When Co(0001) with adsorbed CH3N(C)CHCO is calculated with rev-vdW-DF2, the d(C_ads–Co_surf), shortest is 1.87 Å, the d(O_ads–Co_surf), shortest is 2.08 Å, the longest C-N bond length in the adsorbate is 1.46 Å, the r(C–C) within the adsorbate is 1.39 Å and the r(C–O) within the adsorbate is 1.34 Å.

We ran rev-vdW-DF2 on CO adsorbed on Al/Co-terminated CoAl(110) and found that its d(C_ads–Co_surf), shortest is 1.73 Å and its r(C–O) within the adsorbate is 1.16 Å.

We ran rev-vdW-DF2 on adsorbed SiICH2CHCH2 on Co/Si-terminated CoSi(100) and found that its d(C_ads–Co_surf), shortest is 2.09 Å, its d(Si_ads–Co_surf), shortest is 2.23 Å, its shortest Si-Si bond length at the adsorbate/surface interface is 2.63 Å, its d(I_ads–Co_surf), shortest is 2.64 Å, its d(I_ads–Si_surf), shortest is 3.11 Å and its longest C-C bond length in the adsorbate is 1.50 Å.

We ran vdW-DF2 on COS adsorbed on bare CoSi2(111), ending in a Si-Co-Si trilayer (coverage 0.91 per nm², intact) (remark: at best metastable, as a reacted form is lower in r2SCAN+rVV10) and found that its length of the shortest adsorbate-to-surface C-Co bond is 1.91 Å.